crystal	symmetry	system	method	remark	result
trigonal ZnAg12Ca5Te12	P-31m	-	HSEsol	-	computed band gap with spin-orbit coupling 0.43 eV; density 6.59 g/cm³; energy above competing phases 32 meV/atom
pyrite-type ZnS2 (100) surface	-	-	r²SCAN	-	ionization potential 5.37 eV
tetragonal GaPt5Ti	P4/mmm	-	r²SCAN	-	formation energy -0.80 eV per atom
rhombohedral Zr4Ca3NaN8	R-3m	-	r²SCAN	-	formation energy -1.56 eV per atom
Na2PbS2	C2/c	-	r²SCAN	-	net magnetic moment 0.00 μB per atom
monoclinic Ni2Zr2Hf	C2/m	-	r²SCAN	-	volume 17.9 Å³ per atom
monoclinic Ga14Zn7Ge10N32	Pm	-	r²SCAN	-	volume 11.5 Å³ per atom
orthorhombic AlNi4Gd (110) surface	Cmmm	-	r²SCAN	on the GdNi side of (110), O next to Gd, H to Ni	barrier to splitting adsorbed H2O in r2SCAN 0.09 eV; transition-state energy for splitting H2O in r2SCAN -0.73 eV
Li17Mg18Ni4	I4/mmm	(001) surface	r²SCAN	-	surface energy 0.40 J/m²
rhombohedral Hf15Y12N28	R-3	-	r²SCAN	-	density 9.65 g/cm³; energy above competing phases 18 meV/atom; cohesive energy 7.03 eV/atom; states at Fermi level 0.18 per eV per atom
monoclinic Sn2Cd2Sb3As	C2	-	derived from HSE06, and from the study of doping limits (r²SCAN+rVV10, against HSE06's band edges)	-	span between the two doping limits 0.80 eV
RaAgAuGeS4	P21	-	HSE06 with spin-orbit coupling where it matters, averaged at 300 K, over all directions	-	mean hole mass in HSE06 0.59 mₑ
trigonal IrRu2Ti2Hf	P-3m1	-	r²SCAN	-	formation energy -0.85 eV per atom
orthorhombic VTi3LaN5	Pmmn	without spin polarization	r²SCAN	-	volume 10.8 Å³ per atom
hexagonal Cu5NiCa6As6 (11-22) surface	P-62m	-	r²SCAN	on the NiCu2As3 side of (11−22), next to Ca and Ni	energy of CH4's fragments side by side in r2SCAN -0.45 eV
orthorhombic AlCoY2	Pnma	-	r²SCAN	-	largest atomic moment 1.05 μB; magnetisation 0.00 T; size of the spin polarisation at Fermi level 0.00 %; lead of parallel spins over the best other order -30 meV per magnetic atom